First-principles data

Ti₃Pt₂NiSi₃ [Cm, #8] was studied in SCAN+rVV10 (remark: doubtful: it includes the strain energy of another functional's geometry), where its formation energy equals -1.08 eV per atom.

Within DFT-HSE06, ordered In₂.₅Ga₀.₅Se₄ [I4̄, #82] (remark: doubtful: it includes the strain energy of another functional's geometry) is found to have a formation energy of -0.54 eV per atom.

Within SevenNet-l3i5 (machine-learned potential), Re₅Si [Cmmm, #65] is found to have a formation energy of 0.10 eV per atom.

Within DFT (LDA), Pd₂GeSe₆ [C2/m, #12] (remark: doubtful: it includes the strain energy of another functional's geometry) is found to have a formation energy of -0.29 eV per atom.

Within DFT (LDA), YOs2Ge2 [I4/mmm] is found to have a formation energy of -0.41 eV per atom.

Mn₃Fe₂Pt [P3m1, #156] was studied in DFT-r2SCAN (remark: not the ground state), where its formation energy equals 0.03 eV per atom.

VWIn [P3m1] was studied in MACE-MPA-0 (machine-learned potential), where its formation energy equals 0.36 eV per atom.

Within MACE-MPA-0 (machine-learned potential), hemusite (Cu₆SnMoS₈) is found to have a formation energy of -0.39 eV per atom.